At the rSCAN level, AlReMn (space group #107) (remark: doubtful: it includes the strain energy of another functional's geometry) shows an energy of mixing from Mn2Al and Re2Al in the I4/mmm structure of 3.206 meV/atom.
At the HSE06 level, a film, in (100) orientation, of InZnZr$_{2}$ (~11 Å slab cut parallel to {110} of the tetragonal parent structure, with Sn occupying the outermost In sites) shows a density of states within about 0.2 eV of the Fermi level of 0.574 states/eV per atom.
At the HSE06 level, the (100) surface of CaAg2SiSe4 (space group I222) (3.5 Å film) shows an electron affinity of 3.5 eV.
According to HSE06, Al$_{2}$GaCuRh$_{2}$Hf$_{3}$ (space group #8) (remark: doubtful: the average over energy may be far from the value at the Fermi level itself, and can even change the other way) has a density of states within about 0.4 eV of the Fermi level of 0.248 states/eV per atom.
According to HSE06, a neutral Ni vacancy (12-fold site) in Ni6Zn2C (space group P4/mmm) (36-atom cell) (remark: doubtful: the average over energy may be far from the value at the Fermi level itself, and can even change the other way) has a density of states within about 0.4 eV of the Fermi level of 0.283 states/eV per atom.
According to PBEsol, Ta$_{2}$Na$_{2}$SeS$_{3}$ (space group #156) has a formation energy of -1.2 eV/atom.
At the r²SCAN level, a film, in (10-10) orientation, of In$_{3}$Cu$_{2}$RhMg$_{3}$ (approximately 13 Å thick, indexed in the ordered unit cell, with Ga on the outermost In sites) shows a work function of 3.9 eV.
According to BEEF-vdW, K substituting for Ba (next to 1 Cu and 3 Ga) in Ba8CuGa2 (space group C2/m) (12.5% K) has a density of states within about 0.4 eV of the Fermi level of 1.094 states/eV per atom.